First-principles data

Compound  Case  Theory  Result
one Pd adatom on free-standing monolayer 1H-MoS₂ with a pore made by emptying the three S columns around one ring  at the relaxed adatom position  r2SCAN+rVV10  q_Bader(Pd) -0.31 e; Hirshfeld atomic spin moment, Pd 0.01 μ_B; M_tot 0 μ_B; shortest Pd-Mo distance 2.58 angstrom
one Pd atom on free-standing graphene with a divacancy  where it lands  r2SCAN+rVV10  q_Bader(Pd) 0.49 e; shortest Pd-C distance 2.01 angstrom